Simulation summary

Within r2SCAN, interstitial P in zinc-blende GaP (F-43m) (net spin 0 μB at charge +1 and 1 μB at charge 0, in a metastable form at charge +1) (remark: other motions may carry the capture; such barriers missed their lab check, and real ones can be far lower) is found to have a Marcus-theory energy barrier to electron capture, initial charge +1 of 2.38 eV.
The 10 O atoms (those within 4 Å of the defect) at an O vacancy (charge +2; the missing O was bonded to 1 Ga and 3 Zn; nearest metals Zn at 2.1 Å, Zn at 2.3 Å, Zn at 2.5 Å, Ga at 3.1 Å and Zn at 3.3 Å) in a-GaZnO (Ga:Zn = 1:2) was studied in r2SCAN (remark: not checked against measurements; a learned potential made the glass; includes a lasting rearrangement of the glass; without the cell's charged background, about 0.2 eV higher per unit of positive charge), where its site-averaged initial-state O 1s CLBE shift relative to the same sites without the defect equals 0.36 eV.